Task: estimate the GGA-PBEsol result for interstitial C at the coincidence interface of Si-terminated CoSi2(111) with β-Si3N4(0001) (areal solute density 1/0.49 nm⁻², commensurate 4:1 surface cells, θ = 0°, ε(Si₃N₄) = -1.2%, -1.2%) (remark: not checked against measurements; an idealized interface, with no sites tried inside the Si3N4; it's nearly two separate defects in one place; depends on the coverage, as the cell is narrow).
Answer: segregation energy from its most stable form, which pushes one Co off its site into an interstice, in bulk CoSi2 (negative if bound) (most stable site) -0.63 eV